First-principles data

scalar-relativistic Hartree-Fock gives the Sn–Hg pair (neutral atoms, isolated) (lowest electronic state found, relative to the separated-atom limit) (remark: not checked against measurements) an interaction energy at a separation of 0.4 Å of 8690.0 eV, an interaction energy at a separation of 0.45 Å of 6072.7 eV, an interaction energy at a separation of 0.5 Å of 4396.9 eV, an interaction energy at a separation of 0.6 Å of 2475.3 eV, an interaction energy at a separation of 0.7 Å of 1438.3 eV and an interaction energy at a separation of 0.8 Å of 859.2 eV.